First-principles data

| Compound | Symmetry | Functional | Opposite-spin valence band edge below the VBM [eV] | Opposite-spin CBM relative to the overall CBM [eV] |
|---|---|---|---|---|
| monoclinic calcium magnesium neptunium oxide (Ca2MgNpO6) | P21/c, monoclinic | r2SCAN+U | 0.02 | 0.12 |
| monoclinic K3YbS3O12 | Cc, monoclinic | r²SCAN | 0.08 | 5.29 |